Calculated properties

Q: What does rigid-ion Morse (force field) give for TiSi2O6 in C222 (uniaxially strained by +2% along [100], zero transverse strain)?
A: The elastic strain energy is 3.352 meV/atom and the applied uniaxial stress (σ > 0 for tension) is 3.428 GPa.

Task: estimate the GGA-PBEsol result for CSi9 in I-4 (+3% shear strain between [100] and [001]).
Answer: elastic strain energy 4.392 meV/atom and σ_shear 2.668 GPa

Task: estimate the SevenNet-0+D3(BJ) (machine-learned potential) result for GeSi5N8 in Pm (-1.6% biaxial strain in the (010) plane).
Answer: elastic strain energy 8.759 meV/atom and average in-plane stress (σxx + σyy)/2 (tensile > 0) -8.297 GPa

Q: What does PBE+D3 give for Rb2PbO3 in Cmcm (+1.6% uniaxial strain along [100], other dimensions held)?
A: The elastic strain energy is 1.099 meV/atom and the applied uniaxial stress (σ > 0 for tension) is 0.992 GPa.

Q: What does r²SCAN give for an atomically thin sheet of WSSe (under an in-plane biaxial strain of -1.6%)?
A: The elastic strain energy is 8.855 meV/atom and the avg. in-plane σ2D (tension > 0) is -2.938 N/m.

Task: estimate the SevenNet-0 (machine-learned potential) result for the titanium chromium aluminum carbide TiCrAlC in P3m1 (uniaxially strained by +1.5% along [0001]).
Answer: elastic strain energy 1.531 meV/atom and applied uniaxial stress (σ > 0 for tension) 2.624 GPa

Q: What does Stillinger-Weber (force field) give for an atomically thin sheet of tungsten molybdenum sulfide WMoS4 (uniaxially strained by +1.5% along a shortest lattice vector)?
A: The elastic strain energy is 2.141 meV/atom and the in-plane uniaxial stress (+ tensile, − compressive) is 1.605 N/m.

Q: What does GGA-PBE give for InGaSTe in Pm (+2.4% equibiaxial strain in (001))?
A: The elastic strain energy is 3.697 meV/atom and the average in-plane stress (σxx + σyy)/2 (tensile > 0) is 0.882 GPa.

Q: What does CHGNet 0.3.0 (machine-learned potential) give for MnFe4 intermetallic in I4/mmm (-2% equibiaxial strain in (001))?
A: The elastic strain energy is 0.670 meV/atom and the average in-plane stress (σxx + σyy)/2 (tensile > 0) is -1.256 GPa.

Q: What does SevenNet-0+D3(BJ) (machine-learned potential) give for BiIn2SbTe6 in R3m (+2% biaxial strain in the (001) plane, other dimensions held)?
A: The elastic strain energy is 6.832 meV/atom and the average in-plane stress (σxx + σyy)/2 (tensile > 0) is 1.654 GPa.

Task: estimate the MACE-MPA-0+D3(BJ) (machine-learned potential) result for La5YO9 in P3m1 (-2.4% biaxial strain in the (0001) plane).
Answer: elastic strain energy 13.12 meV/atom and average in-plane stress (σxx + σyy)/2 (tensile > 0) -5.770 GPa

Task: estimate the r2SCAN+D3(BJ) result for Sb2S3 in R-3m (+2.4% biaxial strain in the (0001) plane).
Answer: elastic strain energy 9.531 meV/atom and average in-plane stress (σxx + σyy)/2 (tensile > 0) 2.591 GPa

Task: estimate the PET-OMat-S (machine-learned potential) result for Ba2Al4AsP3 in P21 (uniaxially strained by -1.5% along [100]).
Answer: elastic strain energy 1.129 meV/atom and applied uniaxial stress (σ > 0 for tension) -0.934 GPa

Task: estimate the rigid-ion Morse (force field) result for the magnesium zinc oxide Mg4Zn3O7 in R-3m (uniaxially strained by +3% along [1-100], zero transverse strain).
Answer: elastic strain energy 7.896 meV/atom and applied uniaxial stress (σ > 0 for tension) 8.759 GPa

Task: estimate the GGA-PBE result for ZnWO4 in P2/c (+1% biaxial strain in the (100) plane).
Answer: elastic strain energy 1.483 meV/atom and average in-plane stress (σxx + σyy)/2 (tensile > 0) 2.282 GPa

Q: What does GGA-PBE give for Zn5C2Te in P-62m (-2% equibiaxial strain in (0001))?
A: The elastic strain energy is 6.667 meV/atom and the average in-plane stress (σxx + σyy)/2 (tensile > 0) is -3.210 GPa.

Q: What does MACE-MPA-0 (machine-learned potential) give for the magnesium zinc oxide Mg2Zn3O5 in R3m (-1% equibiaxial strain in (10-10))?
A: The elastic strain energy is 1.462 meV/atom and the average in-plane stress (σxx + σyy)/2 (tensile > 0) is -1.897 GPa.

Q: What does GGA-PBE give for the gallium aluminum nitride GaAlN2 in P3m1 (+1% equibiaxial strain in (11-20))?
A: The elastic strain energy is 2.434 meV/atom and the average in-plane stress (σxx + σyy)/2 (tensile > 0) is 3.784 GPa.

Task: estimate the MACE-MPA-0 (machine-learned potential) result for the silver copper iodide Ag3CuI4 in P-43m (+2.4% (110) biaxial strain, out-of-plane dimension fixed).
Answer: elastic strain energy 7.401 meV/atom and average in-plane stress (σxx + σyy)/2 (tensile > 0) 1.359 GPa

Task: estimate the PET-OMat-S (machine-learned potential) result for Ba2ZrTiO6 in Fm-3m (+1.5% biaxial strain in the (001) plane).
Answer: elastic strain energy 5.801 meV/atom and average in-plane stress (σxx + σyy)/2 (tensile > 0) 4.279 GPa

Task: estimate the MACE-MPA-0 (machine-learned potential) result for Li4TeO5 in P-1 (-4.5% equibiaxial strain in (010)).
Answer: elastic strain energy 25.27 meV/atom and average in-plane stress (σxx + σyy)/2 (tensile > 0) -9.830 GPa

Q: What does PET-OMat-S (machine-learned potential) give for the hafnium zirconium titanium nitride Hf2Zr2TiN5 in Immm (-2% equibiaxial strain in (010))?
A: The elastic strain energy is 17.04 meV/atom and the average in-plane stress (σxx + σyy)/2 (tensile > 0) is -12.53 GPa.

Task: estimate the SevenNet-0 (machine-learned potential) result for the lithium tantalum niobium oxide Li2TaNbO6 in C2 (+1% equibiaxial strain in (100)).
Answer: elastic strain energy 0.900 meV/atom and average in-plane stress (σxx + σyy)/2 (tensile > 0) 1.141 GPa

Task: estimate the GGA-PBEsol result for PbSnSeTe in P4/mmm (+1.5% equibiaxial strain in (001)).
Answer: elastic strain energy 5.336 meV/atom and average in-plane stress (σxx + σyy)/2 (tensile > 0) 1.866 GPa